We ran r²SCAN+rVV10 with HSE06 band edges on ZnGa2O4(110) (Fd-3m) on Ge(110) (Fd-3m), fit 2 and found that its valence-band offset (ZnGa2O4 minus Ge) is -3.78 eV and its conduction-band offset (ZnGa2O4 minus Ge) is -0.0288 eV.
When F-43m GaN(100) on Pnma BiF3(010) is calculated with r²SCAN+rVV10 with HSE06 band edges, the valence-band offset (GaN minus BiF3) is 1.42 eV.
When P21/c TlAsS2(001) on P-4m2 AlInAs2(001) [zincblende (100)] is calculated with r²SCAN+rVV10 with HSE06 band edges, the valence-band offset (TlAsS2 minus AlInAs2) is -0.962 eV and the conduction-band offset (TlAsS2 minus AlInAs2) is -0.205 eV.
When KNdS2(10-14) (R-3m) on InP(110) (F-43m) is calculated with r²SCAN+rVV10 with HSE06 band edges (remark: 4f levels left out), the valence-band offset (KNdS2 minus InP) is -1.15 eV and the conduction-band offset (KNdS2 minus InP) is 0.543 eV.
We ran r²SCAN+rVV10 with HSE06 band edges on Fm-3m RbBr(100) on P-421m BaS3(001) and found that its valence-band offset (RbBr minus BaS3) is -0.197 eV and its conduction-band offset (RbBr minus BaS3) is 2.71 eV.
When Pnma GdAlO3(001) on Immm CsS(101), fit 3 is calculated with r²SCAN+rVV10 with HSE06 band edges (remark: 4f levels left out), the valence-band offset (GdAlO3 minus CsS) is -1.10 eV and the conduction-band offset (GdAlO3 minus CsS) is 3.03 eV.
We ran r²SCAN+rVV10 with HSE06 band edges on NdScO3(001) (Pnma) on AlInP2(112) (P-4m2) [zincblende (110)], fit 4 (remark: 4f levels left out) and found that its valence-band offset (NdScO3 minus AlInP2) is -2.24 eV and its conduction-band offset (NdScO3 minus AlInP2) is 1.69 eV.
When SiGe(110) (F-43m) on BaMg2P2(0001) (P-3m1), fit 2 is calculated with r²SCAN+rVV10 with HSE06 band edges, the valence-band offset (SiGe minus BaMg2P2) is 0.659 eV and the conduction-band offset (SiGe minus BaMg2P2) is -0.0898 eV.